Calculated properties

- nitrogen incorporated in place of oxygen in the amorphous InGaZnO4 network, fourfold O site in the pristine host with Zn at 1.91 Å and In at 2.16, 2.16 and 2.29 Å, EF = EC, ½N2 and ½O2 as references: HISS (remark: a learned potential made the glass; not checked against measurements, and a related check on crystals missed; a single hole may be bound too weakly; one site in one model) formation energy in charge state 0 5.01 eV
- (3-aminopropyl)triethoxysilane adsorbed on amorphous SiO2 with 4.1 F per nm², coverage 0.69 per nm², intact: HSE06-D3//r²SCAN+rVV10 (remark: not checked against measurements; one small patch, and a learned potential made the glass; the surface is metastable, as it has a lower form) E_slab+ads − E_slab − E_ads,free -1.38 eV